Task: estimate the RPBE ΔSCF on r²SCAN+rVV10 geometries result for a surface Ni atom (bonded to 5 Si, and to Ti of the adsorbate; 0.1 Å below the adsorbate-free surface's top heavy atom) beside reacted TiBr4 (split into Br3Ti (on Ni and Si) and Br (on Si)) on bare NiSi (010) substrate (Pnma axes, b < a, c) (adsorption density 0.89 nm⁻²) (remark: its lab check passed, but had no case like this; the thin slab distorts; the surface is metastable, as it has a lower form; its calibration, in a metal, may not carry over; other products may be lower).
Answer: Ni 2p3/2 binding energy (referenced to the Fermi level, calibrated to one measured line) 853.39 eV

Q: What does PBEsol ΔSCF on r²SCAN+rVV10 geometries give for a surface Ni atom (bonded to H and 9 Ni, and to S of the adsorbate; 0.1 Å above the adsorbate-free surface's top heavy atom) beside reacted EtSH (split into C2H5S (on Ni) and H (on Ni)) on bare Ni(111) (coverage 1.20 per nm²) (remark: its lab check passed, but had no case like this; its calibration, in a metal, may not carry over; other products may be lower; about the mean of a spin-split line)?
A: The Ni 2p3/2 binding energy (referenced to the Fermi level, calibrated to one measured line) is 852.35 eV.

Task: estimate the r²SCAN ΔSCF on r²SCAN+rVV10 geometries result for a Ni atom (in C3NiO3; bonded to 3 C, and to 3 Ir of the surface) of the adsorbed product of the step Ni(CO)4 → Ni(CO)3* + CO* on clean Ir(111) surface (adsorption density 0.98 nm⁻²) (remark: its lab check passed, but had no case like this; its calibration, in a metal, may not carry over; the product may have lower forms; less sure for a transition metal in a compound).
Answer: Ni 2p3/2 binding energy (referenced to the Fermi level, calibrated to one measured line) 852.94 eV